crystal; system; method; Si Hirshfeld charge [e]; Hirshfeld charge on the germyl ligand [e]; Hirshfeld charge q(NMe2) of each dimethylamido ligand [e]
gaseous Si(GeH3)(NMe2)3; name: tris(dimethylamino)(germyl)silane; ωB97X-D3(BJ); 0.36; -0.09; -0.09